When a surface O atom (bonded to Hf, and to Mo of the adsorbate; accepting an H bond from O; level with the adsorbate-free surface's top heavy atom) beside reacted MoOCl4 (split into Cl3MoO (on O) and Cl (on Hf)) on amorphous HfO$_2$ with 6.7 OH groups/nm² (adsorbed at a surface density of 0.84 × 10¹⁴ per cm²) is calculated with PBEsol ΔSCF on r²SCAN+rVV10 geometries (remark: its lab check passed, but had no case like this; one small patch, and a learned potential made the glass; other products may be lower), the core-level O 1s binding energy (from the vacuum level of the adsorbate-free surface, calibrated to one measured line) is 535.50 eV and the core-level O 1s binding-energy shift (relative to the substrate's own line) is 0.99 eV.
When an ordered monolayer of the carboxylic acid C5H10O2 (R-COOH → RCOO* + ½ H2, R = butyl) on adsorbate-free Ru(0001) surface (grafting density 5.29 molecules/nm², 1 per simulation cell) is calculated with BEEF-vdW on rev-vdW-DF2 geometries (remark: this kind of calculation missed its lab check; such changes were mostly too negative), the change in work function on coating is -1.65 eV.